DFT results

formula; space group; method; atomic volume [A^3/atom]
orthorhombic ordered Zr0.5Ti0.5O2; Pmn2_1; rigid-ion Morse (force field); 11.6